Simulation summary

Vac_In in InGaZnO4 in P2/m (Ga and Zn ordered in rows, charge -1, spin 1, on the In site with 6 O at a mean 2.19 Å, about C2h symmetry, nucleus: In with 6 O at 2.15 to 2.21 Å, 3.82 Å from the atom with the most spin, mean of 2 alike) was studied in PBEsol on HSE06 geometries (remark: this charge is never the stable one; the isotropic part lacks core polarization), where its ¹¹⁵In isotropic hyperfine constant equals -0.67 MHz and its axial hyperfine parameter b for indium-115 (with A∥ = a + 2b) equals 0.15 MHz.